According to r2SCAN+U, rhombohedral FrNiP3O9 in R32 has a net magnetization of 0.00 Bohr magnetons per atom.
At the r2SCAN+U level, 12H-Na2Ba6Mn2Ru2O17 shows a Ba 5p orbital occupancy per atom of 5.9, a barium 5p band centre (filled states only, valence band top at zero) of -11.54 eV, a Mn 3d orbital occupancy per atom of 4.8, a manganese 3d band centre (filled states only, valence band top at zero) of -4.77 eV, a Ru 4d orbital occupancy per atom of 5.6 and a ruthenium 4d band centre (filled states only, valence band top at zero) of -4.13 eV.
At the DFT (r2SCAN) level, rhombohedral Ti2GeN in R-3m shows an interband ε_2 averaged over 800–2500 nm of 38.
At the DFT (r2SCAN) level, orthorhombic La2YAl3 in Cmmm shows a crystallographic density D_x of 4.72 g/cc.